Calculations on an ultrathin sheet of CrPCl (two layers, turned 180°, P over Cr) with HSE yield a largest spin moment on one atom of 2.884 μB.

Calculations on a sheet of VTeSe (two layers, turned 180°, Se over V) with GGA-PBE yield a largest spin moment on one atom of 0.862 μB.

With WC, we obtain for an ultrathin sheet of vanadium(IV) telluride (two layers, turned 180°, Te over Te) a largest spin moment on one atom of 0.984 μB.

With WC, we obtain for Fe2CoNiB4 (Pmm2) (1 + 1 superlattice) a largest spin moment on one atom of 0.731 μB.

With r2SCAN+rVV10, we obtain for an ultrathin sheet of Bi2MnTe4 (two layers, turned 180°, Te over Te) a largest spin moment on one atom of 4.332 μB.

With HSE, we obtain for Zn2Mn6CN (No. 123) a largest spin moment on one atom of 3.528 μB.

Calculations on HfVO4 (I-4m2) with GGA-PBE yield a largest spin moment on one atom of 1.174 μB.

With TASK, we obtain for strontium manganese trioxide (No. 194) a largest spin moment on one atom of 3.040 μB. As measured, SrMnO3 (cubic perovskite, Pm-3m) has an ordered moment of 2.6 μB (for Mn).

With HSE, we obtain for a sheet of Cr2Se2Te (two layers, parallel, Te over a deeper Se) a largest spin moment on one atom of 3.351 μB.

With r²SCAN, we obtain for Mn2SrBaO6 (No. 164) (2 + 2 superlattice) (remark: not the ground state) a largest spin moment on one atom of 2.809 μB.

Calculations on PtNiFe4B6 (No. 38) (1 + 1 superlattice) with GGA-PBEsol yield a largest spin moment on one atom of 0.851 μB.

With GGA-PBEsol, we obtain for YLaGd2O6 (No. 156) (2 + 2 superlattice) a largest spin moment on one atom of 6.778 μB.

With GGA-PBE, we obtain for α-FeSO4 (Cmcm) a largest spin moment on one atom of 3.614 μB. Experimentally, it has an ordered moment of 4.1 μB (CrVO4 type, for Fe).

With GGA-PBEsol, we obtain for CoMnLa2SiGe (No. 6) (2 + 2 superlattice) a largest spin moment on one atom of 1.992 μB.